Compound	System	Method	Remark	Oxygen K-edge XAS onset (0.25 Mb cross-section threshold) [eV]	O K-edge XAS intensity-weighted average energy (IWAE, 528–548 eV) [eV]	Position of the 1st of 2 absorption peaks at the O K edge [eV]	Energy of the 2nd of 2 peaks in the O K-edge XANES [eV]
amorphous InGaZnO4 (cooled at 270 K/ps)	O atom (neighbours Zn at 1.98 Å (which has 6 O), Zn at 2.00 Å (4 O), In at 2.17 Å (5 O), In at 2.18 Å (6 O)), defect-free, quenched sample 7, 1 eV broadening, energy scale calibrated to ZnO's measured peak	r2SCAN with half a core hole	such values missed their lab check; a learned potential made the glass	531.84	538.68	536.8	545.3